Calculated properties

wurtzite AlN, V_N–H_i, charge +1, spin 1/2, about C1 symmetry, nucleus: Al with 4 N at 1.88 to 1.90 Å, 3.02 Å from the atom with the most spin by r²SCAN on HSE06 geometries (remark: this charge is never the stable one; the isotropic part lacks core polarization) => isotropic ²⁷Al HFCC 16.4 MHz, axial part b of the aluminum-27 hyperfine interaction (A∥ = A_iso + 2b) 1.10 MHz